Computed values

| Compound | Symmetry | System | Method | Computed band gap Eg [eV] |
|---|---|---|---|---|
| MgZrAl | P-62m, No. 189 | (10-10)-oriented surface, 6.8 Å thick film | PBEsol | 0.00 |
| YB6 | Pm-3m | (110) surface, 8.6 Å film | LDA | 0.00 |
| MgHfTiO5 | Cmc2_1, No. 36 | - | HSE06 | 4.93 |
| MoVSe2Te2 | Pm | sheet, 3 layers | HSE06 | 0.00 |
| ZrSnSe4 | Pmn2_1, No. 31 | nanosheet, 1L nanosheet | rVV10 | 0.00 |
| Na2SrCoO4 | I-4, No. 82 | (100)-oriented surface, 11.4 Å thick film | r²SCAN+rVV10 | 0.37 |
| V2Fe | P-3m1, No. 164 | - | PBEsol | 0.00 |
| CaMgNi2In4 | Amm2, No. 38 | (010)-oriented surface, 10.5 Å thick film | HSE06 | 0.00 |
| Hf3Ti2S5Se5 | Cm | sheet, 1 layer | HSE06+D3(BJ) | 0.89 |
| Au2Ag | I4/mmm, No. 139 | (001)-oriented surface, 18.4 Å thick film | HSE06 | 0.00 |
| ScRhAu2 | I4/mmm, No. 139 | (100)-oriented surface, 5.8 Å thick film | HSE12 | 0.00 |
| WIrRh | P2_1/m, No. 11 | (010)-oriented surface, 8.7 Å thick film | HISS | 0.00 |